crystal, space group, functional, a-axis lattice constant [Å]
NaGd3F10, "Fm-3m, #225", PBE+U, 11.84